Computed values

At the HSE level, Li2CuBi [Cmcm] (remark: without LO-TO splitting) shows a highest phonon wavenumber at q = 0 (without LO–TO splitting) of 348 cm-1.

At the GGA-PBEsol level, tetragonal K5NaO2Po [P4/mmm, tetragonal] shows a polycrystalline shear modulus in the Voigt-Reuss-Hill approximation of 8.39 GPa, an isotropic Young's modulus in the Voigt–Reuss–Hill (VRH) scheme of 22.07 GPa, an elastic tensor component C11 of 36.20 GPa, an elastic tensor component C12 of 8.68 GPa and an elastic tensor component C13 of 15.11 GPa.